Simulation summary

compound	system	functional	remark	result
dissociation of adsorbed CHCCH into adsorbed CHCC and H on Mo(321)	-	r2SCAN+rVV10//rev-vdW-DF2	not checked against measurements	reaction energy (each species adsorbed separately) -0.57 eV
dissociation of adsorbed N<sub>2</sub>H<sub>4</sub> into 2 adsorbed NH<sub>2</sub> on Rh(111) with 4.0 preadsorbed NH per nm²	1.01 nm² cell	RPBE//rev-vdW-DF2	not checked against measurements	reaction energy (each species adsorbed separately) -0.87 eV
surface step AlH(CH<sub>3</sub>)<sub>2</sub>* + CuI* → AlH(CH<sub>3</sub>)<sub>2</sub>I* + Cu* on the aluminum-terminated (001) face of θ-CuAl<sub>2</sub>	-	rev-vdW-DF2	this method puts whole depositions too far uphill; the surface itself rearranges	reaction energy (each species adsorbed separately) 0.25 eV
(001)-oriented Si with an otherwise H-saturated 2×1 surface reconstruction	reaction SnH2* → Sn* + H2(g) (elimination from an adsorbed fragment; the group's H leaves with one of its own H atoms) bridging neighbouring atoms of two dimers in one row (Si and Si), 2.36 nm² cell	HSE06-D3(BJ)//r2SCAN+rVV10	not checked against measurements	reaction energy (to the separated products) 0.24 eV; reaction energy (to the adsorbed products, before desorption) 0.50 eV
monoclinic ZrO<sub>2</sub>(-111), hydroxylated (4.5 bridging OH per nm²)	reaction O-H* + Ru(chd)(CO)3 → O-Ru(CO)3(chd·H)* (Ru(chd)(CO)3 = tricarbonyl(1,3-cyclohexadiene)ruthenium), 1.33 nm² cell	optB88-vdW//r2SCAN+rVV10	not checked against measurements	reaction energy (from the separated reactants to the adsorbed products) -0.48 eV
dried amorphous SiO2, with strained, exposed Si and 1.4 free OH per nm²	reaction O-H* + B2H6 → O-B2H5* + H2, 1.45 nm² cell	HSE06-D3(BJ)//r2SCAN+rVV10	not checked against measurements; one patch of a glass that a learned potential made; other bonds change too; the gaseous product is hardly bound there; the slab has a lower form	reaction energy (from the separated reactants to the adsorbed products) 0.13 eV
amorphous Si<sub>3</sub>N<sub>4</sub> surface with 4.3 NH<sub>2</sub> nm⁻² and 4.3 NH nm⁻²	reaction MoO2Br2 → MoO2Br2* (in which the surface's Si-N bond parts), 1.16 nm² cell	rev-vdW-DF2//r2SCAN+rVV10	not checked against measurements; its edge-sharing tetrahedra may be unusually reactive; one patch of a glass that a learned potential made; the slab has a lower form	reaction energy (from the separated reactants to the adsorbed products, with the surface annealed) -1.27 eV
loss of one H atom from adsorbed CHC to the Ni/Si-terminated NiSi(111) surface, leaving C2* and H*	-	optB88-vdW//rev-vdW-DF2	not checked against measurements	reaction energy (each species adsorbed separately) -0.06 eV
the reaction CH3C(CH)NC* → CH3C(C)NC* + H* on Ni(111)	-	r2SCAN+rVV10//rev-vdW-DF2	not checked against measurements	reaction energy (each species adsorbed separately) -0.11 eV
bare (110) face of tungsten	reaction MoCl5 → MoCl4* + Cl* at a full inhibitor layer of methanethiol (bound by MeSH → CH3S* + ½ H2; 8.1 per nm²), less one molecule per cell,, 1.48 nm² cell	r2SCAN+rVV10	not checked against measurements; a product has no bond to the surface, and might desorb; the reference layer relaxed to a lower form	reaction energy (from the separated reactants to the adsorbed products) -1.92 eV
the reaction CH2C(O)CHC(C)O* → CH2C(O)CHCO* + C* on Ru(0001)	-	optB88-vdW//rev-vdW-DF2	not checked against measurements	reaction energy (each species adsorbed separately) -0.43 eV
amorphous Al<sub>2</sub>O<sub>3</sub> film surface with an areal OH density of 7.2/nm²	reaction [C2H3O2]* + AlMe2(OiPr) → Me* + [C2H3O2]AlMe(OiPr)* (AlMe2(OiPr) = isopropoxodimethylaluminium) at a full inhibitor layer of acetic acid (bound by AcOH + OH* → C2H3O2* + H2O; 5.4 per nm²), less one molecule per cell,, 1.11 nm² cell	r2SCAN+rVV10	not checked against measurements; one patch of a glass that a learned potential made; the reference layer relaxed to a lower form; the slab has a lower form	reaction energy (from the separated reactants to the adsorbed products) -0.35 eV
reaction Ir(acac)(CO)* → Ir(acac)* + CO* on Ir(211)	acac: acetylacetonate	r2SCAN+rVV10//rev-vdW-DF2	this method puts whole depositions too far uphill	reaction energy (each species adsorbed separately) -0.43 eV
amorphous HfO<sub>2</sub> film surface with an areal OH density of 6.7/nm²	reaction O-[C3H9Si]* + Hf(OtBu)4 → O-Hf(OtBu)3* + [C3H9Si]OtBu (Hf(OtBu)4 = tetrakis(tert-butoxo)hafnium) at a full inhibitor layer of (dimethylamino)trimethylsilane (bound by SiMe3(NMe2) + H* → SiC3H9* + C2H7N; 2.5 per nm²), less one molecule per cell,, 1.19 nm² cell	r2SCAN+rVV10	not checked against measurements; one patch of a glass that a learned potential made	reaction energy (from the separated reactants to the adsorbed products) -0.73 eV
bond cleavage step SiH<sub>2</sub>N(C(CH<sub>3</sub>)(NCH<sub>3</sub>))(CH<sub>3</sub>)* → SiHN(C(CH<sub>3</sub>)(NCH<sub>3</sub>))(CH<sub>3</sub>)* + H* on the Si termination of IrSi(011) in the b < a < c setting	-	r2SCAN+rVV10//rev-vdW-DF2	not checked against measurements	reaction energy (each species adsorbed separately) -0.52 eV
dissociation of adsorbed Si<sub>3</sub>H<sub>8</sub> into SiH<sub>3</sub>SiH<sub>2</sub>SiH<sub>2</sub>* and H* on Si-terminated t-MoSi<sub>2</sub>(112) (tetragonal)	-	optB88-vdW//rev-vdW-DF2	not checked against measurements	reaction energy (each species adsorbed separately) -1.14 eV
CH<sub>2</sub>C(O)CHC(O)CHO* + O* -> CH<sub>2</sub>C(O)CHC(O)CO* + OH* on Cu (111)	-	r2SCAN+rVV10//rev-vdW-DF2	not checked against measurements	reaction energy (each species adsorbed separately) 0.17 eV
dissociation of adsorbed HCHO into CH<sub>2</sub>* and O* on Si-terminated t-WSi<sub>2</sub>(112) (tetragonal)	-	optB88-vdW//rev-vdW-DF2	not checked against measurements; the surface itself rearranges	reaction energy (each species adsorbed separately) -0.89 eV
OSG (SiCOH) with two methyl groups per three Si atoms (modeled as Si<sub>27</sub>C<sub>18</sub>O<sub>45</sub>H<sub>54</sub>)	reaction Si-O + HF → Si-F + H-O of one molecule with one Si-O bond, at one 1.63 Å bond picked as typical, with the attacked Si bonded to 3 O and 1 C, and the leaving O to 2 Si at an angle of 145° to the bond	r2SCAN+rVV10	this method missed its lab check on reaction energies; the glass is a bond-switching model	reaction energy (from the free gas and the empty glass, negative if favourable) -0.36 eV
AlCl(ad) + H(ad) → Al(ad) + HCl(ad) on Al/Ni-terminated NiAl(110)	-	rev-vdW-DF2	this method puts whole depositions too far uphill	reaction energy (each species adsorbed separately) 2.20 eV
bare C54-TiSi2(001)	reaction [C4H9S]* + MoCl5 → Cl* + [C4H9S]MoCl4 at a full inhibitor layer of butanethiol (bound by BuSH → C4H9S* + H*; 5.1 per nm²), less one molecule per cell,, 1.57 nm² cell	r2SCAN+rVV10	not checked against measurements; the slab has a lower form	reaction energy (from the separated reactants to the separated products) 0.08 eV
bond cleavage in MoF<sub>2</sub>* yielding MoF* and F* on the Mo/N-terminated (001) facet of β-phase Mo<sub>2</sub>N	-	RPBE//rev-vdW-DF2	this method puts whole depositions too far uphill	reaction energy (each species adsorbed separately) 0.02 eV
dissociation of surface-bound cyclo[CH<sub>2</sub>CH<sub>2</sub>CH<sub>2</sub>CH<sub>2</sub>CH] into cyclo[CH<sub>2</sub>CH<sub>2</sub>CH<sub>2</sub>CHCH]* and H* on NbSi<sub>2</sub>(10-12) terminated by Si	-	optB88-vdW//rev-vdW-DF2	not checked against measurements	reaction energy (each species adsorbed separately) 0.23 eV
reaction Al(MeCp)Cl* → Al(MeCp)* + Cl* on Al/Sc-terminated Al3Sc(111)	-	optB88-vdW//rev-vdW-DF2	this method puts whole depositions too far uphill	reaction energy (each species adsorbed separately) -0.08 eV